Within r2SCAN+rVV10, the (11-20) surface plane of rhombohedral YAgOSe [R-3m] (3.9 Å film) is found to have a surface energy per unit area of 0.77 J m⁻².

Within HISS, Sb incorporated on the S sublattice (site 2 of 3) in triclinic In2S3 [P1] (1 in 21) is found to have a computed E_gap (HOMO-LUMO) of 0.962 eV, a net spin magnetisation per cell of 1 Bohr magnetons and a maximum local spin moment of 0.279 Bohr magnetons.

Rb2Be8AsP5 [P2/m] was studied in r²SCAN, where its electron effective mass equals 0.32 mₑ.

tetragonal SrScHfPt2 [I-4m2] was studied in rev-vdW-DF2, where its density of states within about 0.2 eV of the Fermi energy equals 0.878 states/eV per atom.